Computed values

Q: What does ωB97X-D3(BJ) give for the gas-phase abstraction pathway from CuCl + GeH3 to Cu + GeH3Cl?
A: The Cu-Cl distance (reacting bond in the first reactant) is 2.08 Å, the Cu-Cl Mayer bond order (reacting bond in the first reactant) is 0.94 and the Hirshfeld charge on the Cu in the first reactant is 0.42 e.

Task: estimate the ωB97X-D3(BJ) result for the gas-phase ligand-exchange reaction CuCl + Ga(CH3)3 → Cu(CH3) + Ga(CH3)2Cl.
Answer: Cu-Cl distance (reacting bond in the first reactant) 2.08 Å, Cu-Cl Mayer bond order (reacting bond in the first reactant) 0.94, Hirshfeld charge on the Cu in the first reactant 0.42 e, Ga-C distance (reacting bond in the second reactant) 1.97 Å, Ga-C Mayer bond order (reacting bond in the second reactant) 1.03 and Hirshfeld charge on the Ga in the second reactant 0.52 e